Simulation summary

[r2SCAN] B at the Σ7 (321)[-111] symmetric tilt grain boundary in fcc Ir, most stable interstitial site, one solute atom per 0.83 nm² (remark: this method missed its lab check): energy change on moving the solute from an interstitial site in bulk Ir to the segregation site = -1.63 eV
[RPBE] N at the coincidence interface of Ir(111) with Ti-terminated TiN(111), one solute atom per 1.02 nm², matched at 16:13 surface cells, rotated by 13.9°, TiN strained by 0.8% and 0.8% (remark: not checked against measurements; an idealized interface, with no sites tried inside the TiN): segregation energy from interstitial solution in bulk iridium to the energetically most favourable site (negative if bound) = -2.42 eV
[r2SCAN] B at the coincidence boundary between Ir (111) and Ti (0001), one solute atom per 1.02 nm², matched at 16:13 surface cells, rotated by 13.9°, Ti strained by 2.7% and 2.7% (remark: not checked against measurements; an idealized interface, with no sites tried inside the Ti; the interface's composition is only metastable): segregation energy from interstitial solution in bulk iridium to the energetically most favourable site (negative if bound) = -1.40 eV
[r²SCAN+rVV10] B at the coincidence interface between Ir(111) and bilayer graphene, one solute atom per 0.83 nm², matched at 13:16 surface cells, rotated by 13.9°, graphene strained by -0.5% and -0.5% (remark: not checked against measurements; an idealized interface, with no sites tried inside the graphene): segregation energy from interstitial solution in bulk iridium to the energetically most favourable site (negative if bound) = -1.31 eV
[RPBE] H at the coincidence interface of Ir(111) with β-Si3N4(0001), one solute atom per 1.60 nm², matched at 25:3 surface cells, rotated by 30°, Si3N4 strained by 3.2% and 3.2% (remark: not checked against measurements; an idealized interface, with no sites tried inside the Si3N4): segregation energy from interstitial solution in bulk iridium to the energetically most favourable site (negative if bound) = -1.39 eV
[r2SCAN] H at the coincidence interface of Ir(111) with N-terminated WC-type TaN(0001), most stable interstitial site, one solute atom per 1.02 nm², matched at 16:13 surface cells, rotated by 13.9°, TaN strained by 2.7% and 2.7% (remark: not checked against measurements; an idealized interface, with no sites tried inside the TaN): energy change on moving the solute from an interstitial site in bulk Ir to the segregation site = -1.24 eV